| Formula | Space group | Case | Method | Result |
|---|---|---|---|---|
| AuAgV | Cm | SL with (m, n) = (1, 1) | r²SCAN | mean distance from Au to its 12 nearest neighbours 2.859 Å; mean distance from Ag to its 12 nearest neighbours 2.860 Å |
| Au3Cu3Pt2 | P2/m | SL with (m, n) = (1, 1) | r²SCAN | mean distance from Au to its 12 nearest neighbours 2.761 Å; mean distance from Cu to its 12 nearest neighbours 2.752 Å |